With PBE+D3(BJ), we obtain for PtVS4 (C2/m, #12) a net spin moment of 0.19 Bohr magnetons per atom. Calculations on GaIn6As7 (R3m, #160) ((0001) in-plane biaxial strain of +1%) with DFT-PBE yield a lattice strain Δd/d_0 of the (0001) planes of -0.571 %. With DFT (LDA), we obtain for Sc3AlN4 (Cmmm) an average volume per atom of 10.2 Å3/atom. With DFT-PBEsol, we obtain for AlAuS3 (Cc, #9) a calculated density of 5.476 g/cm³, an average nearest-neighbor distance ⟨d_NN⟩ of 2.354 Å, a lattice parameter along the a axis of 5.465 Å, a cell length b of 11.26 Å, a c-axis lattice parameter of 6.774 Å and an angle between the a and c axes of the conventional cell of 111.3 deg. With DFT-r2SCAN, we obtain for W2TaMoN4 (P2/m, #10) (external pressure of 2.5 GPa) an average volume per atom of 10.2 Å3/atom. Calculations on In2KCSb (P4mm, #99) with PET-OMat-S (machine-learned potential) yield an average volume per atom of 28.7 Å3/atom. Calculations on Ga3P2Sb (P3m1, #156) with SevenNet-0 (machine-learned potential) yield an elastic stiffness coefficient c44 of 18.56 GPa, a Poisson's ratio (Voigt–Reuss–Hill average) of 0.331, an empirically estimated Vickers hardness of 3.359 GPa, a longitudinal sound velocity v_l (polycrystalline) of 4.340 km s⁻¹, a v_t (polycrystal) of 2.183 km s⁻¹ and a Debye temperature from elastic wave velocities of 255.2 K. Calculations on K5AgSe3 (P-62m) (-0.75% biaxial strain in the (0001) plane) with DFT-r2SCAN yield a theoretical direct band gap of 1.527 eV. Calculations on cristobalite-type BAsO4 with GW (G0W0@PBEsol) yield a theoretical energy gap of 7.35 eV. Calculations on Ni2Pt2Co2FeMn (P4/mmm, #123) ((001) in-plane biaxial strain of +1.2%) with DFT-r2SCAN yield a density of states N(E) averaged over approximately E_F ± 0.4 eV of 0.709 states/eV per atom, a spin polarization around the Fermi energy of -51.74 % and a maximum site-projected spin moment of 3.689 μ_B. Calculations on VSnSe4 (P-3m1) (+2.25% biaxial strain in the (0001) plane) with r²SCAN+rVV10 yield a density of states N(E) averaged over approximately E_F ± 0.2 eV of 0.507 states/eV per atom, a spin polarization around the Fermi energy of 73.37 % and a maximum site-projected spin moment of 1.646 μ_B. Calculations on FeAuOTe (Cmme, #67) with DFT-HSE06 yield a maximum site-projected spin moment of 3.455 μ_B. With GLLB-SC, we obtain for zinc-blende ZnS (F-43m) (+2.4% biaxial strain in the (001) plane) a harmonic mean of the directional hole effective masses of 0.409 m0. In the lab, unstrained ZnS (zincblende, F-43m) shows a hole mass of 0.59 m_e (300 K). With DFT (LDA), we obtain for Hg2BaP2 (P-3m1, #164) an E_form of -0.47 eV/atom. With DFT-PBE, we obtain for Zn2CdMg3S6 (P3m1, #156) an E_form of -1.07 eV/atom. With DFT-PBE, we obtain for Co3Ni3Cd2C2 (P4mm) (+1.5% biaxial strain in the (110) plane) a lattice strain Δd/d_0 of the (110) planes of -1.313 %.